Computed values

According to transition-state theory with Eckart tunneling on ωB97M-V//ωB97X-D3(BJ), the gas-phase reaction Hf(CH3O)(MeCp)2(CH3) + Si(NH2)4 → Hf(CH3O)(MeCp)(CH3)(NH2) + Si(NH2)3(cyclo[C(CH3)CHCHCHCH]) (second reactant: a molecular model of an amino group; surface modeled: silicon nitride) (remark: not checked against measurements; another of the model's groups binds in the highest saddle, which may lie too low) has a log10 of the rate constant in cm³ molecule⁻¹ s⁻¹ (100 °C, high-pressure limit) of -34.4, a log10 of the rate constant in cm³ molecule⁻¹ s⁻¹ (200 °C, high-pressure limit) of -30.8, a log10 of the rate constant in cm³ molecule⁻¹ s⁻¹ (300 °C, high-pressure limit) of -28.4 and a log10 of the rate constant in cm³ molecule⁻¹ s⁻¹ (400 °C, high-pressure limit) of -26.7.

According to (RPA+rSE)@PBEsol//r²SCAN+rVV10, the reaction O(surface) + H2S(g) → S(surface) + H2O(g) on clean bixbyite Y₂O₃(111) with 9.3 O/nm² exchanged for S (periodic surface cell, 1.94 nm² in area) (remark: not checked against measurements; a rebuilt layer, which a real surface needn't reach; rSE may overbind here) has a mean reaction energy (from zero up to this coverage) of 0.38 eV.

According to r2SCAN meta-GGA, amorphous indium tin oxide (In:Sn = 5:1 in atomic ratio) with interstitial hydrogen (q = +1, O–H group with O–In = 2.24, 2.28, 2.40 Å and H···O = 1.87 Å to the next O) (remark: a learned potential made the glass; this method's wavenumbers just missed their lab check) has a harmonic O-H stretch wavenumber of 3349 cm-1, a O-H bond length of 0.984 Å and a Bader charge of H of 0.59 e.

According to ωB97M-V/SMD//B3LYP-D4, the aqueous cleavage of the Ge-Ge bond of Ge(OGeH3)(GeH3)2-GeH3 (a cluster model of germanium under its native oxide) by water (in neat water with 3 additional explicit waters, associative route) (remark: this method missed its lab check; the change with temperature is unreliable; ωB97M-V's barriers for Ge and SiGe are far above those from measured etch rates) has a Gibbs energy barrier at 80 °C (largest rise from the reactants or any minimum reached first) of 152.5 kJ/mol, a log10 of the Eyring rate per bond in s⁻¹ (80 °C, in pure water) of -9.7, a Gibbs energy barrier at 160 °C (largest rise from the reactants or any minimum reached first) of 167.4 kJ/mol and a log10 of the Eyring rate per bond in s⁻¹ (160 °C, in pure water) of -7.2.

According to optB88-vdW//rev-vdW-DF2, the reaction N₂H₄* → NH₂NH* + H* on Ir(111) precovered with 1.9 hfac per nm² (1.61 nm² cell, hfac: hexafluoroacetylacetonate) (remark: not checked against measurements) has a reaction energy (each species adsorbed separately) of 0.13 eV.

According to r²SCAN on HSE06 geometries, the vacancy-scandium pair (V_O–Sc_Hf) in ordered Hf₀.₅Zr₀.₅O₂ (Pc) (polar orthorhombic phase, Hf and Zr in alternate (001) planes, charge +2, spin 1/2, on the O site with 2 Hf and 1 Zr at a mean 2.11 Å, about C1 symmetry, nucleus: O with 2 Zr at 2.02 to 2.30 Å and 1 Hf at 2.11 Å, 2.54 Å from the atom with the most spin) has a net spin on the atom (in its Voronoi cell) of 0.136 electrons.

At the PBEsol + harmonic transition-state theory on rescaled r²SCAN geometries and vibrations level, F migration by the interstitial mechanism in TaN (P-62m) (on the way F takes a site of N and pushes that atom out, in the fastest direction, nearly isotropic, under 1 bar of F2, as if the solution stayed dilute and no compound formed) (remark: not checked against measurements; a lower path may have been missed; beyond the dilute limit, so only a formal value) shows a log10 of the permeability in atoms/(m s) (100 °C) of -31.2, a log10 of the permeability in atoms/(m s) (400 °C) of -9.1 and a log10 of the permeability in atoms/(m s) (800 °C) of 1.1.

At the DFT (PBEsol) level, isolated Ni(ads) on biaxially strained Pt(111) (ε = −1.5%, compressive) (remark: not checked against measurements) shows a hopping diffusion barrier in the easiest direction of 0.243 eV.